{"compound": "amorphous In-Ga mixed oxide with a molar In-to-Ga ratio of 1:5", "system": "Ga atom (bonded to 4 O at 1.82 to 1.91 Å), defect-free, quenched sample 6", "method": "r²SCAN with semicore states", "remark": "such values missed their lab check; a learned potential made the glass", "gallium-71 quadrupolar coupling C_Q [MHz]": -11.0}